{"formula": "CH3NHC(ads) on Ru(10-11)", "xc": "r²SCAN+rVV10//rev-vdW-DF2", "remark": "the same calculation in rev-vdW-DF2 missed its lab check", "formation energy w.r.t. CH4(g) + NH3(g) + H2(g) [eV]": 1.10}
{"formula": "NH2 on Cl-precovered Mo(110) (8.9 Cl/nm²)", "case": "surface cell area 1.12 nm²", "xc": "RPBE//rev-vdW-DF2", "remark": "the same calculation in rev-vdW-DF2 missed its lab check on clean surfaces", "formation energy w.r.t. NH3(g) + H2(g) [eV]": 0.56, "weakening of adsorption relative to the clean surface (positive if weaker) [eV]": 1.29}
{"formula": "one N atom replacing one O atom in a-InGaZnO4 at a reduced density of 4.75 g/cm³", "case": "Fermi level at the conduction band edge, reference states ½N2 and ½O2, oxygen site with original nearest neighbors Ga (1.82 Å) and In (2.07, 2.17 Å)", "xc": "HISS", "remark": "a learned potential made the glass; not checked against measurements, and a related check on crystals missed; one site in one model", "charged-state formation energy (q = +1) [eV]": 7.11, "charged-state formation energy (q = -1) [eV]": 4.20}
{"formula": "TiCpCl adsorbed on Si-terminated C54-TiSi2(111) precovered with 8.8 Si per nm²", "case": "1.36 nm² cell", "xc": "RPBE//rev-vdW-DF2", "remark": "the same calculation in rev-vdW-DF2 missed its lab check on clean surfaces", "formation energy taking Ti(s), CH4(g), HCl(g) and H2(g) as the reference states [eV]": 3.93, "weakening of adsorption relative to the clean surface (positive if weaker) [eV]": -0.08}